Compound  Symmetry  Case  Theory  Remark  N(E) within ~0.4 eV of EF [states/eV per atom]
magnesium silicide (Mg₁₅Si)  P6̄m2, No. 187  neutral N interstitial (Nᵢ), calculated in a cell of 48 atoms  TM  -  0.395
Se4 Ta2 Te2 W1  P3m1, No. 156  -  BEEF-vdW  doubtful: the cell's symmetry or starting geometry may have kept it from a lower structure  0.586
calcium yttrium palladium germanide (CaYPd₅Ge₂)  P4/mmm, No. 123  -  optB88-vdW  -  0.489
Ba1 Nb1 O8 P2  P3̄m1, No. 164  Si-for-P substitution (Si_P), Si doping level: 25%  r2SCAN+rVV10  -  0.293